Compound	Symmetry	Theory	Volume [Å³/atom]
Co3NiPt5	I4mm	r2SCAN	13.5
SiCO4	Pmn21	r2SCAN+rVV10	14.3
Mg3Pt5F24	R-3	r2SCAN	12.5
HoCr2O5	P21/c	r2SCAN+U	10.9
Ba2GaO3	P-1	r2SCAN	20.5
Mg4HfN4	Pnnm	r2SCAN+rVV10	12.2
Hf3MoN6	Ia-3	r2SCANh	12.1
La2MgMoO6	P21/c	r2SCAN	12.7
Ba2CuTiN3	P4/nmm	r2SCAN	17.6
Cd4SiAs2Te3	C2	r2SCAN+rVV10	29.9
Fe2HfSe4	P-1	r2SCAN+rVV10	23.0
CoThCl6	P21/c	r2SCAN+U+rVV10	25.8